Formula	Case	Functional	Remark	Result
amorphous In-Zn oxide (In:Zn = 1:3)	In atom (bonded to 5 O; 2.99 Å from the defect) at an O vacancy holding one H (charge -1; as H on metal; the missing O was bonded to 3 In and 1 Zn; nearest metals In at 1.7 Å, Zn at 2.0 Å, Zn at 2.2 Å, Zn at 2.7 Å and Zn at 3.0 Å)	HSE06 on r2SCAN geometries	such values missed their lab check, which had only other elements; a learned potential made the glass; it may ionize in a larger cell; metals trap two of the electrons, and in HSE06 such forms are almost never as stable as charge +1	¹¹⁵In quadrupolar coupling constant C_Q 187 MHz
isolated system of one neutral fluorine atom and one neutral selenium atom	lowest state found, impact parameter b = 0, vs. Ecm	scalar-relativistic MP2	not checked against measurements	r_min(E = 1000 eV) 0.4245 Å; r_min(E = 3000 eV) 0.2773 Å
adsorption system AlH3(N(CH3)3) on molybdenum (110)	-	detailed balance with unit sticking on r2SCAN+rVV10//rev-vdW-DF2	the same calculation in rev-vdW-DF2 missed its lab check on binding energies; some starts fell apart, so it may be short-lived	log₁₀ of the desorption rate coefficient in s⁻¹ at 200 °C -24.0; log₁₀ of the desorption rate coefficient in s⁻¹ at 300 °C -16.8; log₁₀ of the desorption rate coefficient in s⁻¹ at 400 °C -11.8
gas-phase dissociation CH2FCF3⁻ (much stretched) → CH2FCF2 + F⁻	parent molecule: 1,1,1,2-tetrafluoroethane	ωB97M-V//ωB97X-D3(BJ)	not checked against measurements; the ion is at best metastable	E_diss at 0 K 1.48 eV
Si(111), with one H on each top Si atom, then modified (added HF: 0.9 per nm²)	recoil ejection of SiF from the surface, kick along the outward normal to the group SiF as a whole, which has 3 Si-Si bonds to the surface and whose Si lies 1.63 Å below the highest atom, 1.15 nm² cell at 0 K, one trajectory after a recoil of 9.024 eV	r2SCAN molecular dynamics	-	SiF height at 121.26 fs relative to its initial position 3.50 Å
sinoite (disilicon dinitride oxide)	O-on-N antisite defect, q = -1	r2SCAN meta-GGA	such values missed their lab check	O 1s EB(defective) − EB(pristine) in the initial-state picture for an atom 0.6 Å from the defect centre -1.70 eV; O 1s EB(defective) − EB(pristine) in the initial-state picture for an atom 2.5 Å from the defect centre -1.22 eV; N 1s EB(defective) − EB(pristine) in the initial-state picture for an atom 2.6 Å from the defect centre -0.89 eV; initial-state chemical shift of the N 1s binding energy with respect to the defect-free host, averaged over 2 atoms located 2.7 Å from the center of the defect -0.56 eV; O 1s EB(defective) − EB(pristine) in the initial-state picture for an atom 2.9 Å from the defect centre -0.89 eV; initial-state N 1s ΔBE referenced to the defect-free host (1 atom, distance to defect center 3.1 Å, algebraic minimum over 2 nonequivalent sites at that distance) -1.20 eV
P_S point defect in suspended monolayer 1T-HfS2	-	HSE06 hybrid DFT	one charge is never the lowest in HSE06 (negative U); such values missed their lab check	(+/0) donor level above the valence band 0.83 eV; (+/0) donor level below the conduction band 1.36 eV; charge-state transition energy E(+1/0) on the absolute vacuum scale -6.23 eV; (0/-) acceptor level above the valence band 0.80 eV; (0/-) acceptor level below the conduction band 1.38 eV; charge-state transition energy E(0/-1) on the absolute vacuum scale -6.25 eV
Sn substituting for Mo at the (112)[1-10] symmetric tilt grain boundary in C11b MoSi2	1.22 solute atoms per nm²	RPBE	not checked against measurements	segregation energy from the same sort of site in bulk MoSi2 (negative if bound) at the most stable site -2.70 eV